Calculated properties

Task: estimate the HSE result for V_O defect in the interface region of a-HfO2 on a-In2O3 (6.5 Å into the a-In2O3 from interface 1) (remark: one site in one model; one charge is only metastable; the glass itself may hold the carrier; this method missed its lab check).
Answer: +1/0 trap level above the valence band edge of amorphous In2O3 2.47 eV